DFT results

Within r2SCAN with the coupling to phonons, MgPd (space group P4/mmm) is found to have an electronic specific heat coefficient γ calculated with r2SCAN of 2.55 mJ/(mol K²). orthorhombic Sr₂Pt₂Cd (001) (space group Immm) was studied in r2SCAN+rVV10, where its γ_surf equals 0.87 J/m². hexagonal KNd₃Te₄ (space group P6₃/mmc) was studied in r2SCAN+rVV10, with independent particles, where its extinction coefficient k of the film at 365 nm equals 0.97 and its thin-film refractive index (n) at λ = 365 nm equals 2.68. HgZn2Se3 (space group Cc) was studied in r2SCAN+rVV10, where its heat of formation equals -0.62 eV atom⁻¹.